DFT results

| formula | system | method | remark | silicon doping energy ΔE for film + SiO2 (α-cristobalite) → doped film + HfO2 (monoclinic) [eV per Si] |
|---|---|---|---|---|
| isolated slab with 6 metal-atom layers built from bulk P42/nmc Hf0.5Zr0.5O2 in the (101) orientation | indexed on a 3.6 × 3.6 × 5.2 Å cell, Hf and Zr in alternate planes, with 2 H2O taken up on each face, doped with 1 Si for Hf per 45 Å² cell, dopants in the outermost cation layer at the face with the higher vacuum level before doping | one-shot HSE06 on r2SCAN+rVV10 orbitals and geometries | not checked against measurements | 0.585 |